DFT results

| crystal | system | theory | remark | result |
|---|---|---|---|---|
| In-Ga-Zn oxide (amorphous, 3:1:1 metal atomic ratio) | 98 O atoms, defect-free, melt-quenched sample 7 | r2SCAN meta-GGA | not checked against measurements; a learned potential made the glass | mean initial-state 1s binding energy of the 11 O atoms bound to 4 In minus that of all O atoms 0.17 eV; average initial-state chemical shift in O 1s binding energy for the 3 atoms coordinated to 1 In and 2 Ga, with respect to the mean over all oxygen atoms -0.16 eV; mean initial-state ΔEB(O 1s) of the 6 atoms bonded to 1 In, 1 Ga and 1 Zn (vs. mean of all O) -0.22 eV; mean initial-state ΔEB(O 1s) of the 3 atoms bonded to 1 In, 1 Ga and 2 Zn (vs. mean of all O) 0.15 eV |
| In-Ga-Zn oxide (amorphous, 1:1:2 metal atomic ratio) | 13 O atoms (those within 4 Å of the defect) at an O vacancy (charge 0; the missing O was bonded to 1 Ga and 2 Zn; nearest metals Zn at 1.6 Å, Ga at 1.6 Å, Zn at 2.1 Å, Zn at 3.3 Å and Ga at 3.3 Å) | r2SCAN meta-GGA | not checked against measurements; a learned potential made the glass; includes a lasting rearrangement of the glass | mean O 1s binding energy shift in the initial-state approximation, relative to the same atoms without the defect -0.04 eV |
| amorphous Ga-Zn oxide (Ga:Zn = 1:2) | 11 O atoms (those within 4 Å of the defect) at interstitial H (charge -1; as H on metal; nearest metals Zn at 1.6 Å, Zn at 1.7 Å, Ga at 2.5 Å, Zn at 2.9 Å and Zn at 2.9 Å) | r2SCAN meta-GGA | not checked against measurements; a learned potential made the glass; usually not the lowest form at this charge; includes a lasting rearrangement of the glass; without the cell's charged background, about 0.2 eV higher per unit of positive charge | mean O 1s binding energy shift in the initial-state approximation, relative to the same atoms without the defect 0.03 eV |
| In-Ga-Zn oxide (amorphous, 2:1:3 metal atomic ratio) | 12 O atoms (those within 4 Å of the defect) at an O vacancy (charge 0; the missing O was bonded to 2 In, 1 Ga and 1 Zn; nearest metals In at 2.3 Å, In at 2.4 Å, Zn at 2.5 Å, Ga at 3.0 Å and Zn at 3.2 Å) | r2SCAN meta-GGA | not checked against measurements; a learned potential made the glass | mean O 1s binding energy shift in the initial-state approximation, relative to the same atoms without the defect 0.09 eV |
| amorphous In-Zn-O with In:Zn = 1:1 | 11 O atoms (those within 4 Å of the defect) at interstitial H (charge -1; as H on metal; nearest metals In at 1.8 Å, In at 2.7 Å, Zn at 2.9 Å, In at 2.9 Å and Zn at 3.5 Å) | r2SCAN meta-GGA | not checked against measurements; a learned potential made the glass; the structure isn't a minimum in HSE06; usually not the lowest form at this charge; without the cell's charged background, about 0.2 eV higher per unit of positive charge | mean O 1s binding energy shift in the initial-state approximation, relative to the same atoms without the defect -0.15 eV |
| In-Ga-Zn oxide (amorphous, 3:2:1 metal atomic ratio) | 13 non-hydroxyl O atoms (those within 4 Å of the defect) at interstitial H (charge +1; as a hydroxyl; nearest metals In at 2.6 Å, In at 2.6 Å, Ga at 2.6 Å, Ga at 2.7 Å and In at 3.0 Å) | r2SCAN meta-GGA | not checked against measurements; a learned potential made the glass; without the cell's charged background, about 0.2 eV higher per unit of positive charge | mean O 1s binding energy shift in the initial-state approximation, relative to the same atoms without the defect 0.18 eV |
| amorphous Ga-Zn oxide (Ga:Zn = 1:5) | 12 O atoms (those within 4 Å of the defect) at an O vacancy (charge +2; the missing O was bonded to 1 Ga and 2 Zn; nearest metals Zn at 2.0 Å, Zn at 2.7 Å, Ga at 2.7 Å, Zn at 2.8 Å and Zn at 3.0 Å) | r2SCAN meta-GGA | not checked against measurements; a learned potential made the glass; includes a lasting rearrangement of the glass; without the cell's charged background, about 0.2 eV higher per unit of positive charge | mean O 1s binding energy shift in the initial-state approximation, relative to the same atoms without the defect 0.20 eV |
| a-InGaZnO4 (cooling rate 3 K/ps) | 15 O atoms (those within 4 Å of the defect) at an O vacancy with one H 2.2 Å away (charge -1; as H on metal; the missing O was bonded to 1 In, 1 Ga and 2 Zn; the metals nearest to the vacant site are Ga at 1.7 Å, Zn at 1.8 Å, Zn at 2.3 Å, In at 2.4 Å and Zn at 2.9 Å) | r2SCAN meta-GGA | not checked against measurements; a learned potential made the glass; metals trap two of the electrons, and in HSE06 such forms are almost never as stable as charge +1; without the cell's charged background, about 0.2 eV higher per unit of positive charge | mean O 1s binding energy shift in the initial-state approximation, relative to the same atoms without the defect -0.07 eV |
| glassy In2O3 | 11 O atoms (those within 4 Å of the defect) at an O vacancy (charge +2; the missing O was bonded to 3 In; nearest metals In at 2.2 Å, In at 2.3 Å, In at 2.4 Å, In at 3.1 Å and In at 3.2 Å) | r2SCAN meta-GGA | not checked against measurements; a learned potential made the glass; without the cell's charged background, about 0.2 eV higher per unit of positive charge | mean O 1s binding energy shift in the initial-state approximation, relative to the same atoms without the defect 0.20 eV |
| amorphous In-Zn-O with In:Zn = 1:5 | 10 O atoms (those within 4 Å of the defect) at an O vacancy (charge +2; the missing O was bonded to 1 In and 2 Zn; nearest metals In at 2.1 Å, Zn at 2.3 Å, Zn at 2.4 Å, Zn at 3.1 Å and Zn at 3.1 Å) | r2SCAN meta-GGA | not checked against measurements; a learned potential made the glass; without the cell's charged background, about 0.2 eV higher per unit of positive charge | mean O 1s binding energy shift in the initial-state approximation, relative to the same atoms without the defect 0.09 eV |
| amorphous In-Ga-O with In:Ga = 1:5 | 11 O atoms (those within 4 Å of the defect) at an O vacancy holding one H (charge -1; as H on metal; the missing O was bonded to 3 Ga; nearest metals Ga at 1.9 Å, Ga at 2.1 Å, Ga at 2.2 Å, Ga at 3.2 Å and Ga at 3.3 Å) | r2SCAN meta-GGA | not checked against measurements; a learned potential made the glass; metals trap two of the electrons, and in HSE06 such forms are almost never as stable as charge +1; without the cell's charged background, about 0.2 eV higher per unit of positive charge | mean O 1s binding energy shift in the initial-state approximation, relative to the same atoms without the defect -0.07 eV |
| amorphous In-Ga-O with In:Ga = 2:1 | 11 O atoms (those within 4 Å of the defect) at an O vacancy (charge +2; the missing O was bonded to 3 In and 1 Ga; nearest metals In at 2.3 Å, Ga at 2.4 Å, In at 2.5 Å, In at 3.2 Å and Ga at 3.5 Å) | r2SCAN meta-GGA | not checked against measurements; a learned potential made the glass; without the cell's charged background, about 0.2 eV higher per unit of positive charge | mean O 1s binding energy shift in the initial-state approximation, relative to the same atoms without the defect 0.30 eV |
| amorphous In-Zn-O with In:Zn = 2:1 | 11 O atoms (those within 4 Å of the defect) at interstitial H (charge -1; as H on metal; nearest metals Zn at 1.7 Å, In at 2.0 Å, Zn at 2.5 Å, In at 3.1 Å and In at 3.3 Å) | r2SCAN meta-GGA | not checked against measurements; a learned potential made the glass; usually not the lowest form at this charge; includes a lasting rearrangement of the glass; without the cell's charged background, about 0.2 eV higher per unit of positive charge | mean O 1s binding energy shift in the initial-state approximation, relative to the same atoms without the defect -0.07 eV |
| In-Ga-Zn oxide (amorphous, 1:2:1 metal atomic ratio) | 13 non-hydroxyl O atoms (those within 4 Å of the defect) at interstitial H (charge +1; as a hydroxyl; nearest metals Ga at 2.3 Å, Ga at 2.6 Å, In at 2.7 Å, Ga at 2.8 Å and In at 3.0 Å) | r2SCAN meta-GGA | not checked against measurements; a learned potential made the glass; without the cell's charged background, about 0.2 eV higher per unit of positive charge | mean O 1s binding energy shift in the initial-state approximation, relative to the same atoms without the defect 0.26 eV |
| amorphous In-Ga-O with In:Ga = 3:1 | 13 non-hydroxyl O atoms (those within 4 Å of the defect) at interstitial H (charge +1; as a hydroxyl; nearest metals Ga at 2.4 Å, In at 2.6 Å, In at 2.7 Å, In at 2.8 Å and In at 3.1 Å) | r2SCAN meta-GGA | not checked against measurements; a learned potential made the glass; without the cell's charged background, about 0.2 eV higher per unit of positive charge | mean O 1s binding energy shift in the initial-state approximation, relative to the same atoms without the defect 0.14 eV |
| glassy Ga2O3 | 14 O atoms (those within 4 Å of the defect) at an O vacancy holding one H (charge +1; as H on metal; the missing O was bonded to 3 Ga; nearest metals Ga at 1.7 Å, Ga at 1.9 Å, Ga at 2.8 Å, Ga at 2.9 Å and Ga at 3.2 Å) | r2SCAN meta-GGA | not checked against measurements; a learned potential made the glass; without the cell's charged background, about 0.2 eV higher per unit of positive charge | mean O 1s binding energy shift in the initial-state approximation, relative to the same atoms without the defect 0.16 eV |